Simulation summary

surface step CHCHCCH* + O* → CHCCHC* + OH* on the (100) face of rhodium by rev-vdW-DF2 (remark: this method missed its lab check) → activation energy Ea (reference: reactants adsorbed separately) 1.19 eV